Computed values

Formula; Method; Nearest surface W distance from adsorbate C [angstrom]; Nearest surface W distance from adsorbate H [angstrom]; Maximum C–H bond distance in the adsorbate [angstrom]; Maximum C–C bond distance in the adsorbate [angstrom]
CH3CH2CH2 adsorbed on the W (110) facet; rev-vdW-DF2; 2.26; 2.02; 1.17; 1.53